| Formula | System | Functional | Remark | Carbon-13 contact hyperfine coupling [MHz] | ¹³C anisotropic hyperfine parameter b (A∥ = a + 2b) [MHz] | net unpaired spin inside the atomic Voronoi polyhedron [electrons] |
|---|---|---|---|---|---|---|
| 4H-silicon carbide | Al-Al pair (Al(Si)–Al(Si)), 4H polytype, charge 0, spin 1, on the quasi-cubic site of Si and the quasi-cubic site of Si, about Cs symmetry, nucleus: C with 3 Si at 1.85 to 1.86 Å and 1 Al at 2.00 Å, 3.15 Å from the atom with the most spin, mean of 2 alike | DD-PBE0 on HSE06 geometries | the ground state is unsure; probably depends on the cell's size | 6.09 | 5.58 | 0.135 |